First-principles data

At the r2SCAN+rVV10 level, 1L MoS$_{2}$, adsorbed hydrogen at an areal density of 5.7 atoms/nm² (1.40 nm² slab cell) (remark: from a provisional projection; this coverage is unstable against its neighbours, or a lower structure was missed) shows a mean ICOHP of the intact back bonds to S before the modification (surface Mo bonded to 1 H of the added atoms) of -3.46 eV and a mean ICOHP of the intact back bonds to S after the modification (surface Mo bonded to 1 H of the added atoms) of -3.27 eV.